Calculated properties

r²SCAN+rVV10 predicts that the (11-26) surface plane of GeI3 (R-3) has a surface energy per unit area of 0.13 J/m^2.
r²SCAN predicts that the (31-1) surface plane of Hf2N3Y2 (C2/m) has a surface energy per unit area of 1.32 J/m^2.
r²SCAN+rVV10 predicts that the (121) surface of RbPb2F5 (Immm) has a surface energy per unit area of 0.26 J/m^2.
r²SCAN gives the (110) surface plane of G-phase Co16Si7Ta6 a surface energy per unit area of 2.64 J/m^2.
r²SCAN+rVV10 predicts that the (10-13) surface plane of AlSiTe3 (P-31m) has a surface energy per unit area of 0.25 J/m^2.
r²SCAN predicts that the (310) surface plane of ordered CdGeAs0.5P1.5 (C2) (remark: may be polar) has a surface energy per unit area of 0.77 J/m^2.
r²SCAN gives the (331) surface of half-Heusler LiCdP (F-43m) a surface energy per unit area of 0.66 J/m^2.
r²SCAN predicts that the (111) surface plane of CoHf2In (Fm-3m) has a surface energy per unit area of 1.63 J/m^2.